First-principles data

Q: What does PBE0-D3(BJ)//ωB97X-D3(BJ) give for the gas-phase ligand exchange Ir(acac)(CO)2 + AlH3 → IrH(CO)2 + AlH2(acac) (acac: acetylacetonate) (remark: not checked against measurements; part of the path wasn't followed, so the barrier may be higher)?
A: The transition-state enthalpy at 298 K (relative to the separated reactants, singlet path, step 2 of 2) is -132.8 kJ/mol.

Task: estimate the r2SCAN+rVV10//rev-vdW-DF2 result for SiBr* dissociation to Br* + Si* over Si-terminated NbSi$_2$(10$\bar{1}$2) (remark: the same calculation in rev-vdW-DF2 missed its lab check; no saddle, as the path falls straight to the products).
Answer: energy of the proposed path's top above the adsorbed reactant 0.72 eV

Q: What does r2SCAN on HSE06 geometries give for Cr on Ga's site in β-Ga2O3 (C2/m) (charge +2, spin 1/2, on the Ga site with 4 O at a mean 1.84 Å, about Cs symmetry, nucleus: Ga with 6 O at 1.90 to 2.14 Å, 3.33 Å from the atom with the most spin) (remark: the isotropic part lacks core polarization; in a test radical the isotropic part was over 25% off the all-electron value)?
A: The isotropic ⁶⁹Ga hyperfine coupling a is 16.0 MHz and the axial ⁶⁹Ga hyperfine coupling b (A∥ = a + 2b) is 1.13 MHz.

Task: estimate the r2SCAN + Landauer transport result for C occupying an interstitial site at the (131) twin boundary of C54-structured TiSi$_2$ (1.37 solute atoms nm⁻², cell setting with a shortest and c longest) (remark: this method missed its lab check on pure metals' clean boundaries; may not be converged).
Answer: specific resistance added to the clean boundary's -0.24 fΩ m², specific resistance 1.70 fΩ m², mean electron reflection probability 51.4 % and Landauer conductance per area 0.3029 ×10¹⁵ S/m²

Task: estimate the RPBE result for the Σ11 (110) twist grain boundary in fcc Al (remark: not checked against measurements; the cut leaves faces that lie above the crystal's plain ones).
Answer: work of separation 1.40 J/m²

Q: What does transition-state theory on optB88-vdW//r2SCAN+rVV10 give for (cyclopentadienyl)tris(dimethylamido)hafnium adsorbed on a full inhibitor layer of benzaldehyde (bound by benzaldehyde → C7H5O* + ½ H2; 2.0 per nm²), less one molecule per cell, on clean (110) facet of W (1.48 nm² surface unit cell, gas-phase pressure of 10 Pa) (remark: not checked against measurements; with estimated vibrations)?
A: The log10 of the equilibrium fractional coverage by the intact molecule, ignoring reactions (250 °C) is -0.4.

Task: estimate the one-shot HSE06 on r2SCAN+rVV10 orbitals and geometries result for a free-standing (100) slab of antipolar orthorhombic (Pbca) ZrO$_2$ with 6 cation layers (indexing cell 10.1 Å × 5.3 Å × 5.1 Å, H$_2$O uptake of 2 per 27 Å² per side) (remark: not checked against measurements; sensitive to the arrangement of H; the k-mesh can miss a band edge).
Answer: electron affinity (from the bulk band edge, mean of both faces) 2.50 eV

Q: What does r2SCAN + spin-orbit coupling + Boltzmann transport with a constant mean free path give for La$_3$B$_2$N$_4$ (Immm, no. 71) (relaxed using the r2SCAN functional, a the shortest axis and c the longest) (remark: not checked against measurements)?
A: The transverse orbital magnetoresistance Δρ/ρ (averaged over three axes, with field times mean free path at 100 T nm) is 0.36 %, the transverse orbital magnetoresistance Δρ/ρ (averaged over three axes, with field times mean free path at 1000 T nm) is 15 %, the longitudinal orbital magnetoresistance Δρ/ρ (averaged over three axes, with field times mean free path at 100 T nm) is 0.089 % and the longitudinal orbital magnetoresistance Δρ/ρ (averaged over three axes, with field times mean free path at 1000 T nm) is 5.1 %.